Computed values

1. K3Mn2Cl2F5 [I4/mmm]: r2SCAN+U shifted to the HSE06 gap refractive index for 589 nm light polarised normal to the c axis 1.55, RI at 589 nm (along c) 1.58
2. CuAs2O6 [P42/mnm]: r2SCAN shortest As–O bond length 1.83 Å, shortest Cu–O bond length 1.96 Å